First-principles data

| crystal | space group | method | result |
|---|---|---|---|
| tetragonal Pt₉PdCr₂ | P4/mmm | r2SCAN | states at the Fermi level per eV per atom of its element (Cr 3d) 1.46; states at the Fermi level per eV per atom of its element (Pd 4d) 0.94; states at the Fermi level per eV per atom of its element (Pt 5d) 1.21 |
| rhombohedral Ag₂Ca₂SrGe₂ | R3̄m | r2SCAN | states at the Fermi level per eV per atom of its element (Sr 4d) 0.12; states at the Fermi level per eV per atom of its element (Ca 3d) 0.17; states at the Fermi level per eV per atom of its element (Ag 4d) 0.020; states at the Fermi level per eV per atom of its element (Ge 4s) 0.001; states at the Fermi level per eV per atom of its element (Ge 4p) 0.10 |
| tetragonal Ni₉Fe₂Mn | P4/mmm | r2SCAN | states at the Fermi level per eV per atom of its element (Mn 3d) 0.13; states at the Fermi level per eV per atom of its element (Fe 3d) 0.16; states at the Fermi level per eV per atom of its element (Ni 3d) 0.46 |
| tetragonal Ru₄Mg₄Y₅ | I4/m | r2SCAN | states at the Fermi level per eV per atom of its element (Y 4d) 0.37; states at the Fermi level per eV per atom of its element (Ru 4d) 0.42 |
| cubic In₂Ni | Fm3̄m | r2SCAN | states at the Fermi level per eV per atom of its element (Ni 3d) 0.44; states at the Fermi level per eV per atom of its element (In 5s) 0.054; states at the Fermi level per eV per atom of its element (In 5p) 0.33 |
| Ba2PdAu4Ge3 | P-4m2 | r2SCAN | states at the Fermi level per eV per atom of its element (Ba 5d) 0.47; states at the Fermi level per eV per atom of its element (Pd 4d) 0.39; states at the Fermi level per eV per atom of its element (Au 5d) 0.14; states at the Fermi level per eV per atom of its element (Ge 4s) 0.036; states at the Fermi level per eV per atom of its element (Ge 4p) 0.70 |
| triclinic V₂IrSe₆ | P1̄ | r2SCAN+rVV10 | states at the Fermi level per eV per atom of its element (Ir 5d) 0.14; states at the Fermi level per eV per atom of its element (V 3d) 0.35; states at the Fermi level per eV per atom of its element (Se 4p) 0.25 |
| monoclinic Ga₂La₃Ge₄ | C2/m | r2SCAN | states at the Fermi level per eV per atom of its element (La 5d) 0.40; states at the Fermi level per eV per atom of its element (La 4f) 0.13; states at the Fermi level per eV per atom of its element (Ga 4s) 0.054; states at the Fermi level per eV per atom of its element (Ga 4p) 0.18; states at the Fermi level per eV per atom of its element (Ge 4s) 0.078; states at the Fermi level per eV per atom of its element (Ge 4p) 0.21 |